Task: estimate the RPBE//r²SCAN+rVV10 result for the removal of one surface atom as MgF2(g) on MgO(111) after fluorination, with 13.1 bridging F/nm², plus 2.2 HF/nm² adsorbed (0.92 nm² cell) (remark: not checked against measurements; an upper bound).
Answer: removal energy (at the easiest site found, with any ligands taken from the surface) 3.69 eV

Q: What does rev-vdW-DF2//r²SCAN+rVV10 give for the removal of one surface atom as Si(g) on 3.7 O/nm² adsorbed on the initially bare 4H-SiC (11-20) surface (1.07 nm² cell) (remark: not checked against measurements; a lower structure may exist; a rebuilt layer, which a real surface needn't reach; an upper bound)?
A: The removal energy (at the easiest site found, with any ligands taken from the surface) is 8.00 eV.

Q: What does rev-vdW-DF2//r²SCAN+rVV10 give for the removal of one surface atom as MoBr2(g) on Br/Mo(211) with 16.5 Br atoms nm⁻² adsorbed on the originally clean surface (0.97 nm² cell) (remark: not checked against measurements; a rebuilt layer, which a real surface needn't reach; an upper bound)?
A: The removal energy (at the easiest site found, with any ligands taken from the surface) is 4.57 eV.

Q: What does HSE06//r²SCAN+rVV10 give for the removal of one surface atom as TiF4(g) on hydroxylated anatase TiO2(001), with 4.7 terminal OH per nm², after adsorbing 4.7 HF per nm² (1.28 nm² cell) (remark: not checked against measurements; a rebuilt layer, which a real surface needn't reach; an upper bound)?
A: The removal energy (at the easiest site found, with any ligands taken from the surface) is 3.29 eV.

Q: What does rev-vdW-DF2//r²SCAN+rVV10 give for the removal of one surface atom as Ir(g) on I/Ir(100) with 6.8 I atoms nm⁻² adsorbed on the originally clean surface (1.18 nm² cell) (remark: not checked against measurements; an upper bound)?
A: The removal energy (at the easiest site found, with any ligands taken from the surface) is 7.99 eV.

Task: estimate the HSE06//r²SCAN+rVV10 result for the removal of one surface atom as SiCl2(g) on clean (2×2) adatom-reconstructed Si(111) surface, with rest atoms, after uptake of 1.3 Cl atoms/nm² (1.53 nm² cell) (remark: not checked against measurements; an upper bound).
Answer: removal energy (at the easiest site found, with any ligands taken from the surface) 3.94 eV

Task: estimate the RPBE//r²SCAN+rVV10 result for the removal of one surface atom as H2O(g) on HF-exposed α-quartz SiO2(0001), 9.7 F nm⁻², with 2.8 HF nm⁻² adsorbed (1.44 nm² cell) (remark: not checked against measurements; a rebuilt layer, which a real surface needn't reach; an upper bound).
Answer: removal energy (at the easiest site found, with any ligands taken from the surface) 0.35 eV

Q: What does HSE06//r²SCAN+rVV10 give for the removal of one surface atom as CF2(g) on diamond(100)-(2×1), with one H on each dimer atom, after replacing 4.0 H per nm² by F (1.01 nm² cell) (remark: not checked against measurements; an upper bound)?
A: The removal energy (at the easiest site found, with any ligands taken from the surface) is 9.07 eV.

Task: estimate the RPBE//r²SCAN+rVV10 result for the removal of one surface atom as GeBr4(g) on (2×1) Ge(100) with H on every dimer atom, one each, after 4.7 nm⁻² of the H is displaced by Br (1.28 nm² cell) (remark: not checked against measurements; an upper bound).
Answer: removal energy (at the easiest site found, with any ligands taken from the surface) 2.97 eV

Q: What does rev-vdW-DF2//r²SCAN+rVV10 give for the removal of one surface atom as Zr(g) on initially clean ZrN(100) after adsorption of 2.4 S atoms per nm² (0.84 nm² cell) (remark: not checked against measurements; an upper bound)?
A: The removal energy (at the easiest site found, with any ligands taken from the surface) is 9.44 eV.